compound & space group & theory & remark & magnetic moment per atom [μB per atom] \\
\hline
tetragonal Cs6Fe2Cl5F7 & P4/mmm & r2SCAN+U+rVV10 & - & 0.00 \\
Fe2Pd4GaSb & R-3m & r2SCAN & - & 0.00 \\
tetragonal YbSb2O4Br & P4/mmm & r2SCAN & the magnetic order is undecided & 0.00 \\
rhombohedral LiIrGa3 & R-3m & PBE & - & 0.00 \\